Relaxed structures from a DFT study of one Sc atom on free-standing pristine monolayer InSe

They can include metastable forms and reference structures, such as a clean host or a free molecule. Learned potentials proposed many of the starting structures, and made any amorphous part.

A slab (In32ScSe32, net moment 1 μB), relaxed in r2SCAN+rVV10:
65
Lattice="16.0297 0 0 -8.0149 13.8821 0 0 0 19" pbc="T T F"
Se 14.006 1.361 6.234
Se 3.824 11.484 6.233
Se 9.967 1.186 6.511
Se 11.982 4.714 6.528
Se -0.096 11.558 6.528
Se 8.021 11.563 6.494
Se 5.968 1.173 6.561
Se 3.996 4.631 6.603
Se -0.007 4.651 6.585
Se 7.978 4.653 6.559
Se -2.05 8.124 6.552
Se 1.981 8.092 6.584
Se 1.978 1.104 6.696
Se 6.044 8.142 6.696
Se 9.948 8.164 6.724
Se -4.099 11.594 6.722
In 5.813 12.841 7.273
In 12.023 2.348 7.7
In 1.975 12.706 7.699
In -0.087 2.307 7.783
In 7.976 2.334 7.82
In -2.032 5.819 7.828
In -0.044 9.261 7.828
In 3.971 9.334 7.781
In 3.997 2.321 7.896
In 1.998 5.787 7.87
In 5.998 5.785 7.894
In 9.974 5.787 7.86
In -4.005 9.253 7.928
In -2.03 12.759 7.861
In 7.979 9.393 8.01
In -6.148 12.684 8.011
In 6.242 12.61 9.963
In 12.018 2.269 10.513
In 2.047 12.746 10.513
In 0.017 2.3 10.589
In 7.976 2.333 10.611
In 10.024 5.726 10.631
In -2.006 5.79 10.617
In 2.023 5.775 10.65
In 4.033 9.248 10.588
In -0.005 9.254 10.616
In -1.955 12.746 10.633
In 4.01 2.309 10.686
In 6.016 5.777 10.684
In -3.967 9.231 10.706
In 8.046 9.382 10.863
In -6.128 12.629 10.866
Se 10.019 1.154 11.811
Se 14.039 1.089 11.868
Se 1.966 1.165 11.942
Se 6.024 1.158 11.944
Se 12.049 4.549 11.856
Se -0.005 4.601 11.88
Se 8.019 4.611 11.943
Se 10.063 8.005 11.928
Se 2.029 8.119 11.879
Se 5.985 8.119 11.941
Se -3.916 11.576 11.926
Se 0.082 11.584 11.855
Se 4.089 11.593 11.868
Se 4.004 4.627 11.96
Se -1.954 8.07 11.954
Sc 6.413 12.504 12.678
Se 8.607 11.209 12.767

A slab (In32ScSe32, net moment 1 μB), relaxed in r2SCAN+rVV10:
65
Lattice="16.0297 0 0 -8.0149 13.8821 0 0 0 19" pbc="T T F"
Se 2.022 1.168 6.22
Se 14.005 1.168 6.22
Se 8.013 11.547 6.218
Se 6.036 1.145 6.275
Se 9.99 1.145 6.276
Se 8.013 4.628 6.303
Se -0.002 4.672 6.255
Se 4.009 4.657 6.276
Se 12.018 4.657 6.276
Se -1.999 8.102 6.289
Se 1.996 8.102 6.289
Se 5.985 8.081 6.276
Se 10.041 8.081 6.275
Se -3.971 11.547 6.256
Se 3.967 11.546 6.255
Se -0.001 11.562 6.288
In -0.002 2.329 7.426
In -6.001 12.718 7.427
In 5.997 12.718 7.426
In 4.022 2.323 7.488
In 12.005 2.324 7.488
In 8.014 9.237 7.487
In 8.013 2.316 7.572
In -2.007 5.796 7.557
In 2.004 5.796 7.557
In 6.011 5.783 7.572
In 10.015 5.784 7.572
In -3.999 9.247 7.557
In 3.996 9.248 7.557
In -0.002 9.256 7.571
In -1.994 12.722 7.557
In 1.991 12.721 7.557
In -0.001 2.416 10.227
In -5.926 12.674 10.228
In 5.922 12.674 10.227
In 4.148 2.396 10.297
In 11.878 2.396 10.297
In 8.013 9.093 10.296
In 8.013 2.317 10.372
In -2.01 5.803 10.354
In 2.007 5.802 10.354
In 6.012 5.783 10.372
In 10.014 5.783 10.372
In -3.996 9.241 10.354
In 3.993 9.242 10.354
In -0.001 9.256 10.365
In -1.987 12.721 10.354
In 1.984 12.721 10.354
Se 2.005 1.159 11.582
Se 14.022 1.158 11.581
Se -0.002 4.626 11.634
Se 2.003 8.098 11.65
Se -4.01 11.569 11.633
Se 4.006 11.569 11.634
Se 8.013 11.566 11.585
Se 6.012 1.149 11.653
Se 10.014 1.15 11.652
Se 4 4.634 11.653
Se 8.013 4.627 11.652
Se 12.026 4.634 11.653
Se -2.005 8.098 11.65
Se 6.002 8.101 11.652
Se 10.024 8.1 11.652
Se -0.002 11.569 11.65
Sc -0.002 0.002 12.782

A slab (In32ScSe32, net moment 1 μB), relaxed in r2SCAN+rVV10:
65
Lattice="16.0297 0 0 -8.0149 13.8821 0 0 0 19" pbc="T T F"
Se 13.837 1.074 6.233
Se -0.024 4.832 6.233
Se 9.919 1.15 6.528
Se 2.006 1.155 6.491
Se 11.966 4.659 6.509
Se -2.048 8.187 6.527
Se 7.967 4.648 6.559
Se 1.992 8.124 6.584
Se 5.995 8.107 6.603
Se 9.977 8.128 6.559
Se -0.051 11.597 6.552
Se 3.979 11.565 6.584
Se 5.914 1.186 6.722
Se 3.978 4.579 6.695
Se -4.082 11.637 6.722
Se 8.042 11.618 6.696
In -0.202 2.43 7.271
In 11.989 2.298 7.698
In -2.007 5.82 7.698
In 1.912 5.779 7.781
In 9.975 5.809 7.818
In -0.033 9.292 7.827
In 1.955 12.734 7.827
In 5.969 12.807 7.782
In 7.985 2.352 7.859
In 5.997 5.797 7.894
In -4.056 9.261 7.859
In 3.996 9.261 7.87
In 7.997 9.26 7.894
In -2.006 12.726 7.926
In 3.865 2.277 8.009
In -6.05 12.867 8.009
In 0.221 2.183 9.961
In 12.056 2.34 10.513
In -2.01 5.741 10.513
In 8.06 2.339 10.631
In 2.017 5.771 10.588
In 9.975 5.809 10.61
In -4.007 9.203 10.631
In -0.008 9.262 10.616
In 1.993 12.727 10.616
In 6.028 12.72 10.589
In 6.011 5.785 10.684
In 4.02 9.247 10.65
In 8.014 9.254 10.685
In -1.969 12.704 10.704
In 3.897 2.223 10.864
In -5.989 12.867 10.863
Se 12.018 4.63 11.811
Se 6.103 1.167 11.925
Se 10.094 1.176 11.855
Se 14.093 1.184 11.869
Se 0.011 4.552 11.866
Se 3.968 4.641 11.941
Se 8.025 4.633 11.943
Se -1.983 8.022 11.855
Se 1.992 8.07 11.88
Se 10.018 8.086 11.943
Se -3.971 11.484 11.926
Se 4.024 11.59 11.88
Se 7.983 11.597 11.941
Se 6.003 8.103 11.96
Se 0.044 11.543 11.953
Sc 0.391 2.086 12.678
Se 2.599 0.814 12.767

A slab (In32ScSe32, net moment 1 μB), relaxed in r2SCAN+rVV10:
65
Lattice="16.0297 0 0 -8.0149 13.8821 0 0 0 19" pbc="T T F"
Se 2.223 0.982 6.319
Se 13.829 0.998 6.386
Se -0.002 4.646 6.614
Se 6.016 8.048 6.742
Se 10.027 8.048 6.727
Se -3.945 11.484 6.728
Se 0.021 11.515 6.731
Se 8.019 11.531 6.743
Se 6.028 1.128 6.775
Se 10.014 1.127 6.775
Se 8.019 4.601 6.753
Se 12.063 4.606 6.832
Se -1.967 8.01 6.848
Se 2.005 8.036 6.819
Se 3.998 11.499 6.76
Se 3.975 4.606 6.862
In -0.008 2.025 7.414
In -5.955 12.746 7.875
In 5.998 12.746 7.94
In 3.9 2.217 7.966
In 12.094 2.229 7.971
In 8.015 2.295 8.04
In 10.014 5.756 8.041
In -4.005 9.19 8.023
In 4.022 9.194 8.046
In 8.025 9.203 8.004
In -1.966 12.682 8.012
In 2.001 12.679 8.025
In -1.906 5.676 8.098
In 1.914 5.7 8.107
In 6.03 5.756 8.056
In 0.026 9.237 8.074
In 0.912 2.818 9.846
In -5.995 12.716 10.689
In 6.054 12.784 10.746
In 4.048 2.277 10.789
In 8.045 2.314 10.815
In 12.095 2.298 10.776
In 6.041 5.787 10.839
In 10.011 5.783 10.825
In -4.023 9.245 10.791
In 4.037 9.247 10.82
In 8.023 9.213 10.789
In -1.957 12.698 10.798
In 2.019 12.71 10.809
In 1.914 5.713 10.937
In -1.931 5.77 10.919
In 0.038 9.265 10.858
Se 10.068 1.162 12.046
Se -4.018 11.574 12.018
Se 4.073 11.59 12.036
Se 8.044 11.577 11.982
Se 6.062 1.127 12.08
Se 4.026 4.585 12.07
Se 8.03 4.613 12.122
Se 12.029 4.599 12.067
Se -2.026 8.141 12.085
Se 2.054 8.133 12.125
Se 6.036 8.095 12.117
Se 10.021 8.093 12.103
Se 0.028 11.579 12.13
Se 2.165 1.011 12.228
Se 13.934 1.093 12.25
Sc 0.05 2.512 12.482
Se -0.047 5.09 12.681

A slab (In32ScSe32, net moment 1 μB), relaxed in r2SCAN+rVV10:
65
Lattice="16.0297 0 0 -8.0149 13.8821 0 0 0 19" pbc="T T F"
Se -0.02 4.798 6.694
Se 1.846 8.032 6.694
Se 10.067 1.131 6.834
Se 6.037 1.161 6.826
Se 3.988 4.64 6.835
Se 8.026 4.605 6.827
Se 12.003 4.651 6.83
Se -2.084 8.146 6.847
Se 9.989 8.114 6.807
Se -4.034 11.589 6.808
Se -0.028 11.577 6.831
Se 2.026 1.203 6.854
Se 14.114 1.26 6.886
Se 5.986 8.057 6.852
Se 3.967 11.444 6.888
Se 7.876 11.65 7.07
In 0.089 2.588 8.034
In 3.816 9.043 8.032
In 4.047 2.329 8.108
In 8.056 2.291 8.1
In 12.055 2.33 8.101
In 6.019 5.745 8.108
In -2.03 5.824 8.094
In 1.97 5.805 8.096
In 10.003 5.807 8.104
In 8.007 9.221 8.147
In -4.079 9.298 8.131
In -0.046 9.261 8.094
In -2.028 12.731 8.104
In 2.01 12.691 8.101
In -5.985 12.751 8.146
In 5.633 11.313 8.957
In 7.041 13.764 8.956
In 4.028 2.328 10.89
In 8.02 2.312 10.889
In 11.993 2.336 10.885
In 0.043 2.404 10.867
In -2.003 5.793 10.887
In 1.967 5.807 10.896
In 6.01 5.763 10.89
In 10.013 5.805 10.892
In 3.956 9.175 10.865
In 8.012 9.21 10.929
In -4.053 9.283 10.924
In -0.004 9.253 10.887
In -2.023 12.723 10.892
In 1.971 12.743 10.885
In -5.975 12.753 10.927
Sc 6.057 12.699 11.54
Se -2.026 8.113 12.143
Se 2.003 1.204 12.163
Se 6.019 1.16 12.169
Se 10.019 1.159 12.183
Se 14.038 1.319 12.226
Se 3.984 4.643 12.154
Se 8.018 4.622 12.166
Se 12.013 4.646 12.157
Se -0.011 4.687 12.216
Se 1.95 8.08 12.214
Se 5.972 8.077 12.164
Se 10.028 8.069 12.23
Se 3.872 11.479 12.226
Se -3.977 11.579 12.229
Se -0.019 11.57 12.157
Se 8.179 11.475 12.306

A slab (In32ScSe32, net moment 1 μB), relaxed in r2SCAN+rVV10:
65
Lattice="16.0297 0 0 -8.0149 13.8821 0 0 0 19" pbc="T T F"
Se 1.854 7.975 6.443
Se 6.103 7.996 6.521
Se 8.08 4.556 6.648
Se 5.957 1.11 6.677
Se 3.96 4.569 6.677
Se 10.063 8.06 6.656
Se 3.919 11.425 6.715
Se 8.019 11.481 6.678
Se -0.003 11.587 6.748
Se 1.867 1.141 6.804
Se 10.069 1.134 6.794
Se -0.065 4.531 6.826
Se 12.072 4.563 6.801
Se -2.016 8.047 6.782
Se -4.051 11.57 6.766
In 3.937 8.938 7.746
Se 13.902 1.094 7.844
In 7.969 2.259 7.944
In 6.036 5.717 7.851
In 1.977 5.804 7.933
In 8.029 9.138 7.946
In 0.049 9.223 7.929
In 3.971 2.265 7.975
In 10.034 5.774 7.966
In -4.026 9.236 8.008
In -6.084 12.687 8.043
In -2.026 12.71 8.024
In -2.018 5.759 8.118
In 5.984 12.273 8.105
In 2.014 12.692 8.058
In 0.163 2.41 8.351
In 11.602 2.534 8.448
Sc 13.734 0.474 10.502
In 4.218 8.966 10.502
In 6.053 5.663 10.626
In 7.911 2.357 10.724
In 2.097 5.982 10.721
In 0.129 9.322 10.718
In 5.603 11.303 10.72
In 3.966 2.263 10.76
In 10.032 5.812 10.761
In 8.104 9.103 10.761
In -3.983 9.281 10.787
In -6.139 12.718 10.831
In -2.016 12.746 10.811
In -1.969 5.838 10.91
In 1.979 12.972 10.851
In 0.238 2.617 11.133
In 11.777 2.489 11.307
Se 4.011 4.626 11.938
Se 8.025 4.633 12.004
Se 6.109 7.864 11.993
Se -1.904 8.225 12.027
Se 2.192 8.293 12.014
Se 7.931 11.422 12.048
Se -4.053 11.593 12.045
Se 0.049 11.604 12.042
Se 5.96 1.179 12.06
Se 10.096 8.088 12.097
Se 2.09 1.105 12.205
Se 0.176 4.983 12.209
Se 4.239 12.924 12.167
Se 9.671 1.293 12.308
Se 11.984 4.886 12.273
Se 14.268 1.788 12.557

A slab (In32ScSe32, net moment 1 μB), relaxed in r2SCAN+rVV10:
65
Lattice="16.0297 0 0 -8.0149 13.8821 0 0 0 19" pbc="T T F"
Se 3.813 11.379 6.528
Se 8.189 11.365 6.497
Se 1.991 1.147 6.843
Se 5.991 1.164 6.79
Se 3.977 4.615 6.832
Se 7.996 4.614 6.832
Se -0.006 4.726 6.779
Se 11.981 4.723 6.781
Se -2.023 8.127 6.824
Se 1.969 8.09 6.828
Se 10.014 8.084 6.821
Se 9.99 1.146 6.858
Se 14 1.375 6.947
Se 5.986 8.09 6.902
Se -4.044 11.601 6.888
Se 0.009 11.603 6.896
In 6.014 12.299 7.698
In 4.011 2.299 8.105
In 7.966 2.302 8.109
In 0.104 2.469 8.083
In 11.873 2.471 8.096
In 5.987 5.748 8.115
In -2.027 5.816 8.099
In 1.994 5.804 8.113
In 9.981 5.802 8.113
In -4.029 9.264 8.107
In -0.021 9.265 8.113
In 3.941 9.265 8.106
In 8.041 9.262 8.092
In -6.168 12.678 8.078
In 2.125 12.68 8.103
In -2.021 12.759 8.115
Sc 14.007 0.553 9.484
In 4.009 2.298 10.892
In 7.965 2.301 10.898
In 0.102 2.471 10.904
In 11.877 2.464 10.916
In 5.986 5.748 10.892
In -2.03 5.816 10.899
In 1.989 5.801 10.894
In 9.98 5.802 10.895
In -4.035 9.265 10.889
In -0.027 9.263 10.895
In 3.932 9.26 10.917
In 8.034 9.267 10.903
In -6.181 12.683 10.897
In 2.111 12.673 10.922
In -2.031 12.759 10.885
In 5.957 12.289 11.274
Se 14.007 1.35 12.037
Se 1.985 1.145 12.145
Se 5.988 8.09 12.106
Se -4.063 11.604 12.102
Se -0.011 11.599 12.118
Se 9.987 1.146 12.153
Se 5.986 1.163 12.211
Se 3.975 4.612 12.171
Se 7.995 4.614 12.176
Se -0.014 4.72 12.222
Se 11.984 4.721 12.223
Se -2.033 8.126 12.178
Se 1.958 8.082 12.185
Se 10.007 8.09 12.178
Se 3.792 11.37 12.503
Se 8.157 11.388 12.471

A slab (In32ScSe32, net moment 1 μB), relaxed in r2SCAN+rVV10:
65
Lattice="16.0297 0 0 -8.0149 13.8821 0 0 0 19" pbc="T T F"
Se 9.625 1.014 6.357
Se 2.091 1.108 6.786
Se 5.941 1.122 6.778
Se 3.985 4.616 6.847
Se 11.967 4.608 6.787
Se 1.997 8.068 6.796
Se 6.01 8.089 6.815
Se -4.013 11.501 6.831
Se -0.043 11.473 6.8
Se 3.997 11.54 6.765
Se 8.087 11.488 6.767
Se -0.018 4.64 6.923
Se 8.018 4.638 6.887
Se -2.023 7.955 6.95
Se 10.039 8.036 6.868
Se 14.234 1.091 6.954
In 11.498 2.148 7.805
In 1.958 12.788 7.942
In 7.956 2.245 8.013
In 6.055 12.538 8.036
In 0.241 2.347 8.133
In 4.024 2.299 8.122
In 2.013 5.805 8.143
In 5.986 5.787 8.111
In -4.001 9.208 8.149
In -0.006 9.187 8.114
In 3.985 9.233 8.069
In 8.033 9.206 8.096
In -5.996 12.691 8.1
In -2.012 12.691 8.068
In 10.051 5.745 8.179
In -2.108 5.617 8.253
Sc 13.586 1.413 9.498
In 2.094 12.898 10.747
In 8.064 2.305 10.822
In 4.058 2.322 10.904
In 2.011 5.815 10.93
In 5.996 5.804 10.889
In 3.993 9.237 10.856
In 8.035 9.248 10.878
In -3.983 9.279 10.931
In 0.055 9.292 10.886
In 6.101 12.501 10.865
In -5.975 12.729 10.899
In -1.961 12.743 10.851
In 0.184 2.37 10.962
In 10.049 5.868 10.988
In -2.081 5.791 11.058
In 11.9 2.847 11.193
Se 14.186 1.012 12.043
Se 6.074 1.169 12.132
Se 8.007 4.619 12.113
Se 3.987 11.578 12.077
Se 0.112 11.655 12.051
Se 2.108 1.135 12.232
Se 10.005 1.212 12.214
Se 4.015 4.633 12.185
Se 0.02 4.651 12.235
Se 2.026 8.119 12.204
Se 6.009 8.123 12.152
Se -1.943 8.182 12.2
Se 10.013 8.176 12.222
Se 8.099 11.518 12.213
Se -3.953 11.606 12.168
Se 11.95 5.037 12.643

A slab (In32ScSe32, net moment 1 μB), relaxed in r2SCAN+rVV10:
65
Lattice="16.0297 0 0 -8.0149 13.8821 0 0 0 19" pbc="T T F"
Se 8.237 11.953 6.136
Se 5.893 8.042 6.741
Se 10.186 8.04 6.704
Se 6.015 1.204 6.972
Se 10.001 1.199 6.995
Se 2.014 1.261 7.016
Se -0.018 4.671 6.974
Se -2.004 8.135 7.03
Se 3.95 11.549 7.011
Se -4.019 11.61 7.041
Se -0.002 11.616 6.994
Se 4.029 4.712 7.098
Se 7.982 4.689 7.089
Se 11.996 4.66 7.051
Se 2.006 8.134 7.083
Se 14.01 1.132 7.189
In 8.116 9.532 7.249
Sc 6.238 12.49 7.748
In -6.142 12.751 8.138
In 7.998 2.337 8.297
In 11.964 2.343 8.333
In 0.014 2.394 8.312
In 4.041 2.364 8.289
In -2.001 5.81 8.292
In 1.958 5.805 8.316
In 6.022 5.939 8.349
In 9.997 5.893 8.279
In 4.093 9.242 8.314
In -4.056 9.263 8.25
In -0.011 9.317 8.296
In -1.994 12.787 8.272
In 1.983 12.785 8.3
In 6.888 10.178 9.589
In -4.115 9.253 11.05
In -6.173 12.675 11.009
In 6.127 12.733 10.951
In 4.003 2.319 11.056
In 7.987 2.321 11.082
In 11.977 2.344 11.102
In -0.036 2.389 11.085
In -2.02 5.81 11.079
In 1.939 5.798 11.098
In 9.979 5.876 11.083
In -0.045 9.308 11.068
In 2.003 12.742 11.089
In -2.005 12.775 11.05
In 5.952 5.906 11.174
In 4.076 9.233 11.201
In 7.855 9.233 11.919
Se 1.975 1.138 12.244
Se -4.069 11.608 12.216
Se 14 1.175 12.292
Se 3.956 4.621 12.336
Se 7.99 4.662 12.316
Se 11.977 4.678 12.332
Se -2.069 8.148 12.308
Se 1.938 8.13 12.337
Se 4.048 11.623 12.297
Se 5.988 1.178 12.372
Se 9.983 1.174 12.374
Se -0.049 4.668 12.416
Se -0.026 11.61 12.355
Se 10.092 8.059 12.582
Se 8.034 11.799 12.702
Se 5.734 7.939 12.864

A slab (In32ScSe32, net moment 1 μB), relaxed in r2SCAN+rVV10:
65
Lattice="16.0297 0 0 -8.0149 13.8821 0 0 0 19" pbc="T T F"
Se 0.001 4.744 6.28
Se 2.072 1.072 6.426
Se 5.952 8.095 6.419
Se 10.087 8.079 6.443
Se 6.046 1.132 6.535
Se 4.013 4.612 6.509
Se 8.028 4.647 6.49
Se -2.006 8.117 6.534
Se 2.009 8.132 6.518
Se 14.031 1.107 6.557
Se 10.071 1.152 6.636
Se 12.03 4.566 6.594
Se 0.009 11.581 6.558
Se -4.041 11.583 6.659
Se 4.05 11.606 6.683
Se 7.997 11.574 6.71
In 0.092 2.436 7.542
In 4.003 2.282 7.736
In -1.954 5.772 7.746
In 1.969 5.781 7.716
In 8.025 2.352 7.788
In 6.019 5.82 7.751
In 10.02 5.809 7.787
In 8.015 9.11 7.772
In -4.02 9.22 7.837
In 4.028 9.226 7.822
In 0.003 9.257 7.813
In 12.102 2.276 7.905
In -1.984 12.722 7.857
In 1.988 12.714 7.895
In -6.036 12.765 7.924
In 6.036 12.765 7.993
In 0.001 2.047 10.275
In 4.081 2.381 10.532
In -1.966 5.698 10.539
In 1.946 5.7 10.51
In 6.048 5.871 10.541
In 7.985 2.36 10.556
In 9.984 5.846 10.575
In -4.009 9.186 10.621
In -0.006 9.227 10.598
In 3.998 9.184 10.605
In 8.029 9.391 10.584
In -1.994 12.714 10.641
In 11.972 2.319 10.719
In 1.954 12.7 10.676
In -5.961 12.762 10.744
In 5.889 12.821 10.812
Se -0.003 4.368 11.718
Se 6.025 1.184 11.848
Se 4.023 4.681 11.786
Se 7.998 4.663 11.846
Se -1.98 8.001 11.847
Se 1.973 7.994 11.833
Se 9.9 1.171 11.884
Se 12.006 4.685 11.853
Se 6.045 8.135 11.882
Se 9.988 8.12 11.903
Se -3.972 11.495 11.919
Se -0.033 11.515 11.937
Se 3.925 11.461 11.941
Se 2.406 1.14 12.193
Se 7.999 12.055 12.332
Se 13.415 0.996 12.513
Sc -0.081 0.721 12.72

A slab (In32ScSe32, net moment 1 μB), relaxed in r2SCAN+rVV10:
65
Lattice="16.0297 0 0 -8.0149 13.8821 0 0 0 19" pbc="T T F"
Se 8.348 11.296 6.36
Se 2.056 1.151 6.764
Se 6.063 1.153 6.795
Se 4.038 4.618 6.811
Se 8.057 4.601 6.844
Se 0.053 4.716 6.763
Se 12.043 4.713 6.784
Se 10.103 8.044 6.774
Se -1.924 8.115 6.829
Se 4.068 11.517 6.781
Se -3.885 11.568 6.798
Se 10.041 1.122 6.921
Se 2.066 8.134 6.862
Se 6.022 8.084 6.881
Se 0.151 11.611 6.944
Se 14.005 1.349 6.961
In 6.425 12.338 7.816
In -6.023 12.645 7.943
In 0.164 2.435 8.038
In 8.123 9.229 8.009
In 4.06 2.293 8.068
In 8.015 2.299 8.141
In 11.899 2.491 8.133
In -1.961 5.802 8.098
In 2.057 5.811 8.09
In 6.043 5.75 8.106
In 10.044 5.794 8.117
In -3.954 9.253 8.066
In 0.057 9.272 8.145
In -1.924 12.742 8.112
In 4.045 9.289 8.172
In 2.217 12.704 8.249
Sc 14.053 0.638 9.512
In -6.189 12.71 10.747
In -4.025 9.273 10.848
In 8.017 9.292 10.818
In 4.053 2.299 10.855
In 8.007 2.292 10.928
In 0.175 2.495 10.867
In 6.023 5.75 10.884
In -2.004 5.801 10.896
In 2.021 5.794 10.872
In 10.006 5.813 10.9
In -0.013 9.253 10.927
In -2.045 12.742 10.884
In 11.903 2.433 10.962
In 3.941 9.225 10.98
In 2.055 12.642 11.054
In 5.623 12.347 11.202
Se 14.096 1.368 12.05
Se -4.122 11.612 12.049
Se 2.03 1.124 12.079
Se 4.008 4.603 12.148
Se 6.042 8.084 12.109
Se 9.995 8.136 12.129
Se 10.01 1.149 12.233
Se 6.004 1.153 12.201
Se 8.027 4.619 12.18
Se 0.025 4.718 12.211
Se 12.009 4.719 12.229
Se 1.96 8.043 12.216
Se -2.044 8.115 12.164
Se 7.99 11.519 12.212
Se -0.084 11.566 12.198
Se 3.704 11.283 12.64

A slab (In32ScSe32, net moment 1 μB), relaxed in r2SCAN+rVV10:
65
Lattice="16.0297 0 0 -8.0149 13.8821 0 0 0 19" pbc="T T F"
Se 3.606 11.334 6.41
Se -0.01 4.924 6.529
Se 1.985 8.121 6.699
Se -0.122 11.572 6.733
Se 3.985 4.574 6.82
Se 8.009 4.625 6.802
Se -2.063 8.127 6.774
Se 6.058 8.117 6.849
Se -3.976 11.518 6.849
Se 5.983 1.15 6.852
Se 10.113 1.18 6.867
Se 14.241 1.596 6.925
Se 11.967 4.641 6.869
Se 9.954 8.164 6.911
Se 1.909 0.967 7.12
Se 8.018 11.681 7.131
In 5.25 12.637 7.884
In -2.002 5.817 8.028
In 1.987 5.853 8.012
In 3.956 9.228 8.006
In -0.018 9.252 8.014
In 1.889 12.673 7.988
In 8.032 2.314 8.079
In 5.997 5.763 8.079
In 9.971 5.813 8.122
In -2.006 12.728 8.144
In 3.994 2.299 8.18
In 12.079 2.374 8.243
In -4.004 9.212 8.166
In 0.332 3.002 8.276
In 7.971 9.274 8.278
In -5.763 12.483 8.404
Sc 15.599 0.104 8.474
In -1.962 5.718 10.829
In 1.976 5.731 10.803
In 0.034 9.233 10.803
In 4.046 9.286 10.8
In 2.098 12.7 10.785
In 8.015 2.3 10.866
In 6.008 5.76 10.868
In 10.01 5.775 10.901
In -1.947 12.697 10.932
In -0.107 2.034 11.036
In 3.992 2.274 10.957
In 12.086 2.271 11.042
In -3.964 9.205 10.956
In 6.367 12.929 10.996
In 8.036 9.279 11.065
In -5.968 12.612 11.218
Se 2.042 8.086 12.049
Se 4.169 11.624 11.979
Se 9.989 1.094 12.119
Se 0.017 4.531 12.088
Se 3.982 4.63 12.129
Se -1.916 8.031 12.117
Se 0.11 11.532 12.095
Se 6.04 1.137 12.181
Se 8.002 4.604 12.161
Se 12.038 4.665 12.156
Se 5.963 8.066 12.152
Se 10.06 8.053 12.232
Se 2.059 1.115 12.317
Se -3.848 11.478 12.299
Se 8.111 11.461 12.518
Se 13.903 1.22 12.59

A slab (In32ScSe32, net moment 1 μB), relaxed in r2SCAN+rVV10:
65
Lattice="16.0297 0 0 -8.0149 13.8821 0 0 0 19" pbc="T T F"
Se 14 1.448 6.364
Se 2.132 1.326 6.622
Se 0.014 4.783 6.755
Se 11.975 4.792 6.784
Se 3.898 11.557 6.832
Se 6.05 1.202 6.887
Se 10.005 1.161 6.875
Se 8.016 4.716 6.932
Se 4.055 4.756 6.86
Se -2.067 8.226 6.943
Se -0.056 11.598 6.909
Se 2.013 8.193 6.969
Se 6 8.213 7.036
Se 9.978 8.216 6.983
Se -4.079 11.663 6.967
Se 7.908 11.729 7.645
In -0.012 2.335 7.801
In 12.098 2.424 7.916
In 4.035 2.428 8.078
In -2.007 5.847 8.082
In 2 5.831 8.128
In 5.556 13.229 8.078
In 8.045 2.375 8.157
In 6.014 5.86 8.232
In 10.03 5.868 8.199
In -0.026 9.303 8.213
In 1.961 12.728 8.17
In -2.027 12.784 8.183
In -5.897 13.091 8.241
In -4.061 9.362 8.275
In 3.992 9.363 8.306
In 8.002 9.205 8.42
Sc 7.69 13.093 10.045
In 0.09 2.35 10.621
In 12.166 2.189 10.705
In 4.05 2.336 10.874
In 8.074 2.323 10.936
In -2.006 5.73 10.866
In 1.983 5.694 10.908
In 10.083 5.734 10.988
In 6.031 5.801 11.022
In -0.04 9.223 10.998
In 5.449 11.875 11.009
In -1.961 12.717 10.969
In 1.948 12.655 10.979
In 3.856 9.112 11.121
In -3.996 9.222 11.071
In -5.588 12.628 11.121
In 8.076 9.163 11.179
Se 14.207 0.838 11.756
Se 2.001 1.206 12.103
Se 10.148 1.152 12.101
Se -0.033 4.49 12.114
Se 12.099 4.455 12.125
Se 6.04 1.179 12.188
Se 4.003 4.606 12.22
Se 8.051 4.612 12.253
Se 1.863 7.922 12.307
Se -1.999 7.985 12.251
Se -0.037 11.542 12.282
Se 8.251 11.57 12.251
Se 10.105 7.986 12.39
Se 5.962 8.085 12.378
Se -3.747 11.471 12.48
Se 3.547 11.324 12.636

A slab (In32ScSe32, net moment 1 μB), relaxed in r2SCAN+rVV10:
65
Lattice="16.0297 0 0 -8.0149 13.8821 0 0 0 19" pbc="T T F"
Se 12.038 4.802 6.692
Se 10.174 8.034 6.696
Se 1.951 1.135 6.835
Se 5.982 1.166 6.83
Se 3.992 4.61 6.828
Se 8.03 4.645 6.837
Se 0.016 4.654 6.835
Se 2.033 8.12 6.809
Se -1.927 8.15 6.848
Se -3.982 11.582 6.829
Se 0.024 11.593 6.811
Se 9.993 1.206 6.856
Se 13.933 1.261 6.887
Se 6.032 8.062 6.854
Se 8.056 11.444 6.891
Se 4.143 11.656 7.076
In 11.932 2.593 8.034
In 8.203 9.043 8.036
In -0.038 2.332 8.103
In 3.961 2.296 8.103
In 7.973 2.334 8.11
In 5.998 5.75 8.11
In -1.983 5.827 8.095
In 2.016 5.813 8.106
In 10.05 5.807 8.098
In -3.965 9.267 8.095
In 0.07 9.301 8.132
In -6.017 12.696 8.103
In -1.983 12.735 8.106
In 1.972 12.757 8.15
In 4.014 9.226 8.151
In 6.39 11.318 8.958
In 4.979 13.766 8.958
In 0.024 2.337 10.887
In 3.998 2.317 10.891
In 7.993 2.334 10.892
In 11.978 2.403 10.867
In -2.011 5.795 10.888
In 2.007 5.809 10.894
In 6.008 5.767 10.892
In 10.054 5.809 10.898
In 4.005 9.214 10.933
In 8.062 9.178 10.867
In -4.006 9.259 10.889
In 0.042 9.285 10.926
In -5.98 12.748 10.887
In -1.989 12.727 10.894
In 1.963 12.757 10.931
Sc 5.963 12.703 11.539
Se -1.986 8.116 12.143
Se 2 1.163 12.186
Se 6.001 1.164 12.169
Se 10.016 1.209 12.166
Se 14.011 1.323 12.232
Se 0.005 4.649 12.155
Se 4.001 4.626 12.17
Se 8.035 4.648 12.157
Se 12.029 4.687 12.217
Se 1.989 8.072 12.234
Se 6.046 8.081 12.168
Se 10.07 8.084 12.214
Se 8.148 11.482 12.226
Se -3.991 11.575 12.161
Se -0.035 11.581 12.23
Se 3.84 11.479 12.308
